Computed values

Compound & System & Functional & Remark & O K-edge absorption cross section at the 1st of 4 peaks [Mb] & Absolute height of the 2nd of 4 peaks in the oxygen K-edge absorption spectrum [Mb] & σ_abs at the 3rd of 4 O K-edge peaks [Mb] & O K-edge XAS peak cross-section (peak 4 of 4) [Mb] \\
\hline
amorphous-phase InGaZnO4 & O atom (neighbours Zn at 1.85 Å (which has 4 O), In at 2.01 Å (5 O), In at 2.08 Å (5 O)), quenched structure 4, no defects, broadening of 1 eV, energy axis shifted so the ZnO peak matches experiment & r²SCAN with half a core hole & not checked against measurements; a learned potential made the glass & 0.97 & 0.86 & 0.58 & 0.57 \\